First-principles data

Sc2IrInO8 [Cmmm], neutral lithium at an interstitial site, 24-atom supercell, elemental reference states | PET-OMat-S (machine-learned potential) | formation energy E_f: -3.04 eV